Within HSE06, Au on Si's site next to Ga on Si's site in diamond cubic Si (Fd-3m) (charge +1, spin 1/2, about Cs symmetry, nucleus: Si with 3 Si at 2.33 to 2.37 Å and 1 Au at 2.44 Å, 4.09 Å from the atom with the most spin, mean of 2 alike) is found to have a net spin on the atom (in its Voronoi cell) of 0.077 electrons, a net s spin on the atom (in its PAW sphere) of 0.003 electrons, a net p spin on the atom (in its PAW sphere) of 0.026 electrons and a net d spin on the atom (in its PAW sphere) of 0.003 electrons.

Within r2SCAN, a Zn atom (bonded to 4 O; 2.60 Å from the defect) at interstitial H (charge +1; as a hydroxyl; nearest metals Zn at 2.4 Å, Zn at 2.6 Å, In at 2.7 Å, In at 2.9 Å and In at 2.9 Å) in amorphous oxide of In and Zn in the atomic ratio 2:1 (remark: such values missed their lab check; a learned potential made the glass; the sign means little, as η is near 1) is found to have a quadrupole coupling C_Q of ⁶⁷Zn of 27.2 MHz and a field-gradient asymmetry η of 0.95.

Within HSE06 (partly with r2SCAN force constants) + T-matrix and Boltzmann transport, interstitial As in monoclinic HfO2 (+3 charge state, 1 × 10²⁰ defects per cm³, at 300 K within the relaxation time approximation, excluding scattering by free carriers) (remark: the same calculation in r2SCAN missed its lab check on dopants that give free carriers; the defect's scattering is probably a little low; the host's anharmonic force constants fit less well than usual) is found to have a phonon frequency (below which 50% of the heat is carried) of 1.9 THz and a phonon mean free path (below which 50% of the heat is carried) of 42 nm.

Bi on Al's site in α-AlF3 (R-3c) was studied in r2SCAN, where its unpaired electrons (charge +2) equals 0.0, its unpaired electrons (charge +1) equals 1, its unpaired electrons (charge 0) equals 0.0, its unpaired electrons (charge -1) equals 1, its unpaired electrons (charge -2) equals 0.0 and its local moment on the Bi atom (charge +1, in its PAW sphere) equals 0.21 μB.

Mo(CO)6/SiH4 thermal ALD of MoSi2 on Mo/Si-terminated tetragonal MoSi2(110) (doses: 10 Pa for 2 s then 100 Pa for 10 s, with 5 s purges) was studied in a mean-field microkinetic model on optB88-vdW//rev-vdW-DF2 (worse than guessing on published processes) (remark: this model missed its lab check; growth from the precursor alone may be false; the model has no sink for the precursor's carbon, so any that stays limits growth; no growth of MoSi2, with solid SiC favoured; that may be false, as this functional puts deposition too far uphill), where its net Mo growth per cycle (100 °C) equals 0.00 atoms/nm² and its net Si growth per cycle (100 °C) equals 0.00 atoms/nm².

a single Ar atom on free-standing monolayer 1H-WSe2 with two Se vacancies, one per face, as close together as possible was studied in RPBE-D3(0) on r2SCAN+rVV10 geometries (remark: r2SCAN+rVV10 missed its lab check on the few such cases measured; bonds of the sheet break open; new bonds form within the sheet; partly strain, at r2SCAN+rVV10's lattice constant), where its energy relative to the free gas (at the transition state for passing through) equals 6.16 eV and its barrier to pass through the sheet from its physisorption well equals 6.33 eV.

The band of the O-H stretch of weakly hydrogen-bonded OH bonded to Si (2 modes per cell) at the reacting site after the step O-MoCl4* + SiH4 → O-MoHCl3* + SiH3Cl (earlier: MoCl5 binds at O-H and loses Cl as HCl) on α-cristobalite SiO2(101) with 4.9 single silanols per nm² (1.6 nm² cell) was studied in rev-vdW-DF2 (remark: not checked against measurements; the product may have lower forms), where its infrared intensity (per cell, field normal to the surface) equals 180 km/mol.

the reaction Sc(Me-amd)Cp2(g) + 25/4 [AlH(CH3)2]2(g) → Al3Sc(s) + 2 AlCp(g) + 15/2 Al(CH3)3(g) + C2H4(g) + 2 HCN(g) + 13/2 H2(g) + 5/2 CH4(g) (Me-amd: N,N'-dimethylacetamidinate) was studied in ωB97M(2) with measured sublimation enthalpies and rev-vdW-DF2's formation energy of the solid (remark: the same calculation in ωB97M-V missed its lab check), where its reaction enthalpy at 298 K equals 9.47 eV.

Within PBEsol on HSE06 geometries, a substitutional Nb impurity at the Si site in 4H-SiC (P63mc) (4H polytype, charge 0, spin 1/2, on the quasi-cubic site of Si, about C1 symmetry, nucleus: Si with 4 C at 1.86 to 1.91 Å, 3.02 Å from the atom with the most spin) (remark: not fully relaxed) is found to have a net spin on the atom (in its Voronoi cell) of 0.017 electrons.

Within r2SCAN with half a core hole, an O atom (neighbours In at 2.00 Å (which has 5 O), In at 2.09 Å (5 O), In at 2.13 Å (6 O)) in amorphous oxide of In and Ga in the atomic ratio 2:1 (defect-free, melt-quenched sample 7, broadened by 1 eV, energy scale aligned to the experimental peak of ZnO) (remark: not checked against measurements; a learned potential made the glass) is found to have a peak cross-section of the O K-edge absorption (1st of 2 peaks) of 0.89 Mb and a peak cross-section of the O K-edge absorption (2nd of 2 peaks) of 0.90 Mb.

In on Ga's site next to a vacancy of Ga in wurtzite GaN (P63mc) (net spin 2 μB at charge -1 and 1 μB at charge -2, in a metastable form at charge -2) was studied in HSE06 (remark: such energies were too low in their lab check), where its vertical emission energy if radiative (electron capture at charge -1) equals 0.77 eV, its vertical photoionization energy (electron release from charge -2) equals 1.86 eV, its vertical emission energy if radiative (hole capture at charge -2) equals 1.35 eV and its vertical photoionization energy (hole release from charge -1) equals 2.45 eV.

Within r2SCAN on HSE06 geometries, substitutional Zr in cubic diamond (C) (charge +1, spin 1/2, about Cs symmetry, nucleus: C with 4 C at 1.51 to 1.55 Å, 2.25 Å from the atom with the most spin, mean of 2 alike) is found to have a net spin on the atom (in its Voronoi cell) of 0.014 electrons.

CH2CH2I(ads) on CH2CHCH2-precovered Ru(0001) with a CH2CHCH2 areal density of 2.9 × 10^14 cm⁻² (1.02 nm² of surface per periodic cell) was studied in rev-vdW-DF2 (remark: this method missed its lab check on clean surfaces; an adsorbed state may be short-lived), where its formation energy (against CH4(g), HI(g) and H2(g)) equals 1.00 eV.

H interstitial near the amorphous Y2O3/amorphous SiO2 interface (site in a-Y2O3 at 3.8 Å from interface no. 1, bound to 1 O in the +2 state and to 3 Y in the -1 state) was studied in HISS (remark: one site in one model; a metastable level in HSE06; includes a wider rearrangement of the stack; the H stays a proton, with its electrons on the stack's own atoms; not converged with the cell's size; the same calculation in HSE06 missed its lab check), where its transition level above valence band of amorphous Y2O3 (+1/0) equals 4.65 eV.

the aqueous cleavage of the Si-O bond of Si(OH)3-OH by water (1 further explicit water, in pure water, associative path) was studied in ωB97M-V/C-PCM//B3LYP-D4 (remark: this method missed its lab check), where its Gibbs energy of the reactant complex relative to the separated reactants (25 °C) equals 11.5 kJ/mol, its Gibbs energy of the first transition state relative to the separated reactants (Si-O forms, 25 °C) equals 62.7 kJ/mol, its Gibbs energy of the intermediate relative to the separated reactants (adduct, 25 °C) equals 62.8 kJ/mol, its Gibbs energy of the second transition state relative to the separated reactants (Si-O breaks and 2 H transfers, 25 °C) equals 108.1 kJ/mol and its Gibbs energy of the product complex relative to the separated reactants (25 °C) equals 11.7 kJ/mol.

the Si–N bond-breaking reaction between HF and Si(OH)3-NHSiH3 (silicon nitride in the cluster approximation) under aqueous conditions (A-type (associative) path, +1 explicit H2O, 1 M etchant) was studied in B3LYP-D4/C-PCM (remark: this method missed its lab check; ωB97M-V's Si-N barriers are far below those from measured etch rates), where its Gibbs energy rise at 25 °C (between the two points that set ωB97M-V's barrier) equals 67.9 kJ/mol.

An O atom (of a hydroxyl; neighbours Zn at 1.98 Å (which has 4 O), In at 2.10 Å (5 O); H at 0.973 Å; 0.97 Å from the defect) at interstitial H (charge +1; as a hydroxyl; nearest metals Zn at 2.4 Å, In at 2.6 Å, In at 2.7 Å, In at 2.8 Å and In at 3.4 Å) in a-InGaZnO (In:Ga:Zn = 3:1:1) (convolved with a 1 eV broadening function, energies calibrated on the observed peak of ZnO) was studied in LAK with a full core hole on r2SCAN geometries (remark: such values missed their lab check; a learned potential made the glass), where its onset of the O K-edge absorption (where the cross-section reaches 0.25 Mb) equals 533.48 eV, its centroid of the O K-edge absorption (over 528 to 548 eV) equals 539.22 eV and its peak energy of the O K-edge absorption (the only peak) equals 536.3 eV.

Within r2SCAN, an O atom (bonded to 3 In; 2.97 Å from the defect) at interstitial H (charge -1; as H on metal; nearest metals In at 1.8 Å, In at 2.7 Å, Zn at 2.9 Å, In at 2.9 Å and Zn at 3.5 Å) in amorphous oxide of In and Zn in the atomic ratio 1:1 (remark: not checked against measurements; a learned potential made the glass; the structure isn't a minimum in HSE06; usually not the lowest form at this charge; without the cell's charged background, about 0.2 eV higher per unit of positive charge; with the core hole its sign may differ) is found to have an initial-state O 1s binding-energy shift (relative to its element's mean in the defect-free film) of -0.43 eV and an initial-state O 1s binding-energy shift (relative to the same atom without the defect) of -0.36 eV.

CoH(PF3)4 on Si-terminated CoSi2(111) with a preadsorbed CH3 density of 4.0 × 10¹⁴ cm⁻² (1.49 nm² of surface per periodic cell) was studied in optB88-vdW//rev-vdW-DF2 (remark: the same calculation in rev-vdW-DF2 missed its lab check on clean surfaces), where its adsorption energy (negative if bound) equals -0.83 eV and its change in adsorption energy from the clean surface (positive if weaker) equals -0.09 eV.

Within r2SCAN, H-decorated O vacancy near the interface of amorphous SiO2 on amorphous InGaZnO4 (interface model 2) (depth in a-InGaZnO4 = 6.6 Å, relative to interface 1) (remark: one site in one model; the defect moves or rebonds away from this site; a lower structure may be missing; the passivant doesn't stay bonded at the defect; an unsure charge correction; its depth differs with its charge; not checked against measurements) is found to have a binding energy (positive if bound) relative to interstitial H 5.0 Å into the amorphous InGaZnO4 (Fermi level at the VBM of amorphous InGaZnO4) of -0.01 eV, a binding energy (positive if bound) relative to interstitial H 5.0 Å into the amorphous InGaZnO4 (Fermi level at mid-gap of amorphous InGaZnO4) of -0.01 eV and a binding energy (positive if bound) relative to interstitial H 5.0 Å into the amorphous InGaZnO4 (Fermi level at the CBM of amorphous InGaZnO4) of -0.01 eV.

Within a mean-field microkinetic model on r2SCAN+rVV10//rev-vdW-DF2 (worse than guessing on published processes), thermal ALD of NiAl on Al-terminated NiAl(100) from Ni(dmap)2, then Al(N(CH3)2)3, then H2 (doses: 10 Pa for 2 s then 100 Pa for 10 s then 100 Pa for 10 s, with 5 s purges, dmap: 1-dimethylamino-2-propoxide) (remark: this model missed its lab check; growth from the precursor alone may be false; the precursor already loosens a ligand as it lands; the model has no sink for the precursor's carbon, so any that stays limits growth; saturation is unsure, as dense layers rebuild the surface; unlimited, CVD-like growth from an endless supply of gas, off the film's composition, with solid C favoured) is found to have a net Al growth per cycle (100 °C) of 0.67 atoms/nm², a net Ni growth per cycle (100 °C) of 16 atoms/nm², a net Al growth per cycle (200 °C) of 1.1 atoms/nm² and a net Ni growth per cycle (200 °C) of 1900 atoms/nm².

a vacant O site near the amorphous SiO2/monolayer MoS2 interface (within a-SiO2, 5.1 Å beyond interface 1, first shell of 2 Si) was studied in r2SCAN+rVV10 (remark: one site in one model; a metastable level in HSE06; not converged with the cell's size; the same calculation in HSE06 missed its lab check), where its transition level above valence band of monolayer MoS2 (+2/+1) equals 0.54 eV.

Within r2SCAN, a Hf–P defect pair (Hf_Si–P_Si) in beta-Si3N4 (P63/m) (charge -3, atom: Hf with 6 N at 1.94 to 2.85 Å, part of the defect) is found to have a Bader charge of Hf (ground state) of 2.33 e.

Within r2SCAN+rVV10, a lone O2 molecule on pristine, unsupported monolayer InSe (noncovalently adsorbed) (remark: the molecule can also react with the sheet) is found to have a distance of its centre of mass from the sheet's mid-plane of 5.69 Å, an acute angle between the molecule's axis and the sheet's normal of 81 degrees, a Bader charge of the molecule of -0.01 e, a shortest distance from the molecule's O to the sheet's Se of 3.61 Å, a shortest distance from the molecule's O to the sheet's In of 4.20 Å and a O-O bond length in the molecule of 1.223 Å.